DFT results

We ran r2SCAN on the point defect Ge_i⁰ in cubic La4Ge3 (lanthanum germanide) (I-43d, cubic) (lanthanum-rich, 28 atoms/cell) and found that its formation energy E_f is 3.19 eV.

We ran r²SCAN+rVV10 on the point defect V_Fe⁰ in tetragonal LaMnFeSi2 (lanthanum manganese iron silicide) (I-4m2, tetragonal) (25-atom supercell, elemental reference states) and found that its formation energy E_f is 1.05 eV.